Computed values

With GGA-PBEsol, we obtain for LaYOsMg in F-43m, cubic a lowest zone-center optical phonon frequency (negative if imaginary) of 68.87 cm⁻¹.

Calculations on MgCdZn2O4 in Cm, monoclinic with MACE-MPA-0 (machine-learned potential) yield a lowest zone-center optical phonon frequency (negative if imaginary) of 66.57 cm⁻¹.

With GFN1-xTB (tight binding), we obtain for In2PAs in P-4m2, tetragonal (+2% biaxial strain in the (100) plane, other dimensions held) a lowest zone-center optical phonon frequency (negative if imaginary) of 45.64 cm⁻¹.

With PET-MAD-S 1.6+D3(BJ) (machine-learned potential), we obtain for WMo3S6Se2 in Pmm2 a lowest zone-center optical phonon frequency (negative if imaginary) of 28.07 cm⁻¹.

With PBE+D3(BJ), we obtain for β-GaSe in P63/mmc, hexagonal (+0.8% biaxial strain in the (0001) plane) a lowest zone-center optical phonon frequency (negative if imaginary) of 18.24 cm⁻¹.

Calculations on MgCdAl4O8 in F-43m, cubic with GGA-PBEsol yield a lowest zone-center optical phonon frequency (negative if imaginary) of 162.7 cm⁻¹, an average high-frequency dielectric constant of 3.401, a directionally averaged long-wavelength refractive index of 1.844 and a linear birefringence (e-ray index minus o-ray index) of 0.000.

With SevenNet-0 (machine-learned potential), we obtain for BaTiCO in P3m1, trigonal (remark: doubtful: it relaxed to a cell whose proportions differ from the given one's by over 8%) a lowest zone-center optical phonon frequency (negative if imaginary) of 108.1 cm⁻¹.

With GGA-PBE, we obtain for HfGeSi2O8 in I-4m2 a lowest zone-center optical phonon frequency (negative if imaginary) of -83.31 cm⁻¹.

Calculations on beta-Sn3N4 (+1% biaxial strain in the (0001) plane) with PET-MAD-S 1.6 (machine-learned potential) yield a lowest zone-center optical phonon frequency (negative if imaginary) of 58.92 cm⁻¹.

With PET-MAD-S 1.6 (machine-learned potential), we obtain for La5N4Sb in C2/m a lowest zone-center optical phonon frequency (negative if imaginary) of 44.49 cm⁻¹.

Calculations on TaVWC2 in R3m, rhombohedral with PET-OMAD-S (machine-learned potential) yield a lowest zone-center optical phonon frequency (negative if imaginary) of 79.33 cm⁻¹.

With GGA-PBE, we obtain for TiSi in Cmmm (-2% uniaxial strain along [100]) a lowest zone-center optical phonon frequency (negative if imaginary) of 111.7 cm⁻¹.